formula; space group; case; method; remark; result; experimental value
VRe; Pm-3m; -; DFT (r2SCAN); -; net spin moment 0.00 Bohr magnetons per atom; -
Ca4Y4Mn2Fe2GaZr3O24; Cc; (010) surface; DFT (r2SCAN); -; surface energy σ 1.34 J m-2; -
Ba5C2F2; Cm; -; DFT (r2SCAN); the magnetic order is undecided; "maximum local moment m_max 0.10 μ_B; volume magnetization μ0M 0.01 T; Fermi-level spin polarization magnitude 42 %"; -
iron ditelluride(001) slab; Pnma; spin-unpolarized; r2SCAN+rVV10; -; work function Φ 5.02 eV; -
MgInGaO4; R3m; -; AFQMC on cohesion (with the RPA's size correction); -; "AFQMC cohesive energy 4.87 eV per atom; proportion of the cohesion energy arising from correlation effects 37 %"; -
BaCdInBi2; R-3m; (10-14) surface; DFT (r2SCAN); -; surface energy σ 0.35 J m-2; -
KSrNi2Ti8N12(100) slab; C2/m; -; DFT (r2SCAN); -; surface energy σ 0.36 J m-2; -
LaYCo2Ni6B2; P6/mmm; -; DFT (r2SCAN); -; "maximum local moment m_max 1.75 μ_B; volume magnetization μ0M 0.00 T; Fermi-level spin polarization magnitude 0.00 %; FM stabilisation energy against the most favourable competing order -23 meV per magnetic atom"; -
Zn3InGaN4; P63mc; -; DFT (r2SCAN); -; E_form -0.10 eV per atom; -
Ag5TiS4; P-1; -; r2SCAN+rVV10; -; volume per atom 18.8 Å³/atom; -
V5Mn4C3; I4/mmm; -; DFT (r2SCAN); -; calculated band gap Eg 0.00 eV; -
Y2TiO7; C2/m; -; r2SCAN+rVV10; -; "maximum local moment m_max 0.56 μ_B; volume magnetization μ0M 0.00 T; FM stabilisation energy against the most favourable competing order -1 meV per magnetic atom"; -
CrRh2Pt; P4/mmm; double counting: fixed, bands: r2scan, kelvin: 600; r2SCAN+DMFT at 600 K with a fixed double counting, paramagnetic; -; "energy gap from paramagnetic DMFT 0.0 eV; largest long-lived local moment along one axis in paramagnetic DMFT 2.40 μ_B; maximum DMFT instantaneous local moment √⟨m_z²⟩ 3.02 μ_B"; -
zirconium(IV) oxide; Pbcn; -; DFT (r2SCAN); -; "ρ_calc 5.48 g/cm^3; cohesive energy 7.49 eV per atom"; ZrO2 (monoclinic, P21/c): density 5.83 g/cm³ (theoretical (fully dense)), cohesive energy 7.63 eV per atom (atomization enthalpy at 298 K, thermochemical cycle)
CoPdZn2; P4/mmm; -; DFT (r2SCAN); -; "ρ_calc 9.39 g/cm^3; formation energy with respect to competing phases 78 meV per atom; cohesive energy 3.20 eV per atom; electronic density of states at the Fermi level N(EF) 0.29 per eV per atom"; -
ZrCoSi; P4/nmm; -; DFT (r2SCAN); -; "ρ_calc 6.60 g/cm^3; cohesive energy 5.83 eV per atom; electronic density of states at the Fermi level N(EF) 0.76 per eV per atom"; -
YFeScCrN4; P21/m; -; DFT (r2SCAN); -; E_form -1.26 eV per atom; -
Sr2RhCu2; Immm; -; DFT (r2SCAN); -; net spin moment 0.00 Bohr magnetons per atom; -
Ca2ZrO3; Pm; -; DFT (r2SCAN); -; volume per atom 14.2 Å³/atom; -
MgB2O4; P21/c; (012) surface; DFT (r2SCAN); -; surface energy σ 1.18 J m-2; -
MoReAlSi3; P42/mnm; -; DFT (r2SCAN); -; B0 221 GPa; -
V4Rh; C2/m; (20-1) surface; DFT (r2SCAN); -; surface energy σ 3.11 J m-2; -
Tl2ZnSnTe4; I-42m; -; G0W0@r2SCAN (with r2SCAN's spin-orbit coupling added); -; "calculated min. direct gap (G0W0, incl. SOC) 0.98 eV; calculated difference between the direct and fundamental band gaps (G0W0+SOC) 0.06 eV"; -
Mg3HfO5; Pmma; -; DFT (r2SCAN); -; net spin moment 0.00 Bohr magnetons per atom; -